the intermetallic Th7Ir3 (10-10) surface (P63mc, #186) (terminated by Th over 2 Th) was studied in DFT (r2SCAN), where its surface energy per unit area equals 1.20 J/m2.

The (001) surface plane of barium cobalt fluoride BaCoF5 (P212121, #19) (terminated by 2 F over BaF) was studied in r2SCAN+U, where its surface energy per unit area equals 0.38 J/m2.

Within r2SCAN+rVV10, the ClHfN (0001) surface (R-3m, #166) (terminated by Cl over Hf) is found to have a cleavage energy of 16.5 meV/Å² and an average surface stress (fxx + fyy)/2 (positive in tension) of 0.0 N/m.

SSeTa (P3m1, #156) was studied in r2SCAN+rVV10, where its calculated energy gap including spin-orbit interaction equals 0.00 eV. When SSeTa (phase not stated) is measured, the band gap is 0 eV (a metal, no gap).